Computed values

β-Ga2O3 (C2/m) with La on 1.67% of the Ga sites (6.3×10²⁰ cm⁻³), periodic array of neutral dopants, site beside 6 O, at the undoped r2SCAN lattice, site symmetry m
functional: r2SCAN meta-GGA
remark: not checked against measurements
mean nearest-neighbour distance of lanthanum: 2.345 Å
distance from La to its closest neighboring atom: 2.241 Å
longest La nearest-neighbor bond length: 2.446 Å
displacement of the La atom from its ideal lattice site: 0.31 Å
average nearest-neighbor distance of the replaced atom in the undoped crystal: 1.998 Å

lanthanum-doped R3m InGaZnO4 with a dopant concentration of 1.4×10²¹ cm⁻³ (11.1% of the gallium sites), crystal with Ga and Zn in separate layers, periodic array of neutral dopants, at the undoped r2SCAN lattice, site symmetry m
functional: r2SCAN meta-GGA
remark: not checked against measurements; the cell's shape limits the site symmetry
mean nearest-neighbour distance of lanthanum: 2.251 Å
distance from La to its closest neighboring atom: 2.219 Å
longest La nearest-neighbor bond length: 2.305 Å
displacement of the La atom from its ideal lattice site: 0.11 Å
average nearest-neighbor distance of the replaced atom in the undoped crystal: 1.932 Å